[DFT-HSE06] CdAl4P4Se (space group R3m), P_Al× defect (site 1 of 4), 40-atom simulation cell: theoretical gap between filled and empty levels = 0.000 eV